Computed values

crystal & symmetry & functional & result \\
\hline
Ru$_{5}$Nb & P$\bar{6}$2m & r2SCAN & out-of-plane (c-axis) ρλ product 6.115 10⁻¹⁶ Ω m² \\
CoNiZr$_{4}$ & I422 & WC & electronic density of states near the Fermi level (within about 0.2 eV) 1.214 states/eV per atom \\
ZnBeTe$_{2}$ & Cm & PBEsol & volume 25 Å³/atom \\
SnIrMnTi & F$\bar{4}$3m & r2SCAN+rVV10 & E$_{form}$ -0.4 eV/atom \\